Computed values

CoMnRuSi [F-43m], neutral vacancy on the Co sublattice (VCo), 32-atom simulation cell / r2SCAN meta-GGA (remark: doubtful) / average outward relaxation of the first-neighbor shell around the defect -0.061 angstrom / largest displacement of a host atom 0.103 angstrom